r²SCAN+rVV10 gives RuO4 adsorbed on (111) face of TiN with a complete NH adlayer in the bulk-continuation nitrogen sites (0.93 nm² cell) (remark: a structure isn't fully relaxed; includes a rearrangement of the surface) a closest O···Ti contact, O of the molecule to Ti of the surface of 1.92 Å, a closest O···H contact, O of the molecule to H of the surface of 2.17 Å, a maximum Ru-O bond strain in the molecule on adsorption of 11 % and a net QTAIM (Bader) charge of the adsorbed species of -1.43 e.
HSE06 on r²SCAN geometries gives an H atom (neighbours In at 1.84 Å (which has 5 O), In at 2.12 Å (5 O); nearest O at 2.61 and 2.63 Å) at interstitial H (charge -1; as H on metal; nearest metals In at 1.8 Å, In at 2.1 Å, In at 2.8 Å, In at 2.8 Å and In at 2.8 Å) in a-InGaZnO (In:Ga:Zn = 10:1:1) (remark: such values missed their lab check, which had only other elements; a learned potential made the glass; usually not the lowest form at this charge) a nuclear quadrupole coupling constant C_Q of ²H of 0.040 MHz and a quadrupole asymmetry parameter η of 0.56.
HSE06 ΔSCF on r²SCAN+rVV10 geometries gives a surface O atom (bonded to Hf, and to Ti of the adsorbate; 0.2 Å above the adsorbate-free surface's top heavy atom) beside intact adsorbed TiCl4 on amorphous HfO₂ with a surface OH density of 6.7 nm⁻² (coverage 0.84 per nm²) (remark: its lab check passed, but had no case like this; one small patch, and a learned potential made the glass; a bond of the surface opens) an EB(O 1s) (adsorbate-free surface E_vac = 0, calibrated to one experimental line) of 534.77 eV and a ΔBE(O 1s) vs. the substrate peak of 0.42 eV.
RPBE//rev-vdW-DF2 predicts that the reaction CH3C(CH2)OH* → CH3C(CH)OH* + H* on Si-terminated CoSi2(111) (remark: not checked against measurements) has a ΔE of reaction with adsorbates at infinite separation of -0.11 eV.
r²SCAN+rVV10 gives a gain peak (mostly the Si-H stretch of SiH bonded to Si) in the infrared difference spectrum (after less before, reacting groups only, field normal to the surface, 20 cm-1 line width) of the step SiH2CH3* → SiH* + CH4(g) (at two bonded surface atoms (Si-SiH2CH3 and Si-H)) on H/Si(110) (H-capped everywhere but the reacting site) (1.3 nm² cell) (remark: not checked against measurements; this method's intensities are noisy on Si and Ge, and weak ones by twofold or more; the product may have lower forms) an IR intensity gained per cell (single-line equivalent at equal height) of 4.8 km/mol.
rev-vdW-DF2 gives the reaction C2H6* → C2H5* + H* on Al-terminated γ-TiAl(110) a transition-state C–H bond length for the bond being broken of 1.57 Å, an imaginary frequency of the transition state (magnitude, rigid slab) of 1333 cm⁻¹, a Q_ads^TS (Bader, net) of -0.74 e and a zero-point energy correction to the forward activation energy of -0.18 eV.
r²SCAN-D4//ωB97X-D3(BJ) gives the gas-phase dissociative electron attachment e⁻ + YCl3(NHMe2) → YCl2(NHMe2)⁻ + Cl (remark: not checked against measurements) a thermochemical threshold Eth(0 K) of 5.19 eV.
LAK on r²SCAN geometries gives the 3C polytype of SiC (F-43m) with nitrogen substituting for 6.25% of the carbon at a dopant density of 3.0×10²¹ cm⁻³ (periodic array of neutral dopants, at the undoped r2SCAN lattice, no spin-orbit coupling) (remark: not checked against measurements; the Fermi level is uncertain) an εF − εc of 0.928 eV.
HSE06 hybrid DFT predicts that a Si dangling bond (backed by three C) with added SH near the interface of SiO2 on the polar faces of 4H-SiC (0.8 Å into the 4H-SiC from interface 1, the Si face, (0001), of 4H-SiC against SiO2) (remark: one site in one model; the passivant also bonds to other atoms) has a total spin magnetic moment (q = 0) of 0.00 μ_B.
ωB97X-D3(BJ) predicts that gaseous InH2Et⁻ (doublet, anion of: ethyldihydridoindium) has a central atom–ligand distance d(In–H) of 1.794 Å, a central atom–ligand distance d(In–C) of 2.227 Å, an angle subtended at In by C and H of 109 degrees and a H–In–H interatomic angle of 110 degrees.
PBEsol ΔSCF on r²SCAN+rVV10 geometries gives a Cl atom (bonded to Ge of the surface) of reacted SiHCl3 (split into Cl2HSi (on Ge) and Cl (on Ge)) on bare Ge(100), with buckled dimers (p(2×2)) (coverage 0.78 per nm²) (remark: not checked against measurements; other products may be lower) a Cl 2p3/2 core-level shift (CLS) from the line of Cl bound to Si in gas-phase SiHCl₃ of -3.48 eV.
r²SCAN + a Boltzmann size-effect model gives fluorite-type PtAl2 (space group Fm-3m) ((001) top surface, current in that plane and perpendicular to [110], single crystal with fully diffuse surfaces) (remark: not checked against measurements; its bulk resistivity comes from a calculation that missed its lab check) a resistivity at 295 K for a film thickness of 5 nm of 15.6 micro-ohm cm, a resistivity at 295 K for a film thickness of 10 nm of 11.5 micro-ohm cm and a resistivity at 295 K for a film thickness of 20 nm of 9.16 micro-ohm cm.
PBEsol on r²SCAN geometries gives a Pd interstitial defect (Pdᵢ) in TiSi₂ (titanium disilicide) (space group Fddd, #70) (remark: not checked against measurements) a heat of solution of Pd from bulk palladium of 2.17 eV.
HSE06 ΔSCF predicts that a Si atom (bonded to 3 N at 1.71 to 1.75 Å and 1 Si at 2.33 Å; 0.0 Å from the defect's centre; 5.4 Å into the amorphous Si3N4 from the interface) at a Si dangling bond (backed by three N) (charge -1; 5.4 Å into the amorphous Si3N4 from the interface) in a stack of model 2 of the SiO₂/Si₃N₄ interface (remark: atoms' shifts narrowly missed their lab check; one small model of the interface; the defect has rebonded away from its first site; the frozen core made Si's shifts 12% too large in test molecules; not converged with the cell's size) has a ΔEB(Si 2p) relative to the same atom in the defect-free system of -0.42 eV.
CCSD(T)//ωB97X-D3(BJ) gives dissociative electron capture by gaseous FCN to give CN⁻ and atomic fluorine (parent molecule: cyanogen fluoride) (remark: not checked against measurements) a thermochemical threshold Eth(0 K) of 1.33 eV.
r2SCAN meta-GGA predicts that an In atom (bonded to 5 O; 3.92 Å from the defect) at an O vacancy holding one H (charge -1; as H on metal; the missing O was bonded to 3 In; nearest metals In at 2.0 Å, In at 2.6 Å, In at 2.9 Å, Zn at 3.1 Å and In at 3.6 Å) in reduced-density amorphous InGaZnO₄ (ρ = 4.75 g cm⁻³) (remark: such values missed their lab check, which had only other elements; a learned potential made the glass; metals trap two of the electrons, and in HSE06 such forms are almost never as stable as charge +1) has a ¹¹⁵In quadrupolar coupling constant C_Q of 234 MHz and a quadrupole asymmetry parameter η of 0.64.